We ran PET-OMAD-S (machine-learned potential) on Cd2Zn3S4Te [R3m, #160] (remark: without LO-TO splitting) and found that its top optical phonon is 330 cm⁻¹. When Mg4Pt3Cd [P4/mmm] is calculated with PET-OMat-S (machine-learned potential) (remark: without LO-TO splitting), the top optical phonon is 305 cm⁻¹. When NbPtNi2Al4 [R3m] is calculated with SevenNet-0 (machine-learned potential) (remark: without LO-TO splitting), the top optical phonon is 344 cm⁻¹. When CaSnSb2O8 [C2/m, #12] is calculated with SevenNet-l3i5+D3(BJ) (machine-learned potential) (remark: without LO-TO splitting), the top optical phonon is 748 cm⁻¹. When GdNdO2 [R-3m, #166] is calculated with SevenNet-0 (machine-learned potential) (remark: without LO-TO splitting), the top optical phonon is 371 cm⁻¹. When BaGa2B2Se7 [R32, #155] is calculated with MACE-MPA-0 (machine-learned potential) (remark: without LO-TO splitting), the top optical phonon is 677 cm⁻¹. We ran MACE-MPA-0 (machine-learned potential) on MnFe2B4 [Immm] (remark: without LO-TO splitting) and found that its top optical phonon is 840 cm⁻¹. We ran MACE-MPA-0 (machine-learned potential) on CeNi [Pm-3m] (remark: without LO-TO splitting) and found that its top optical phonon is 107 cm⁻¹.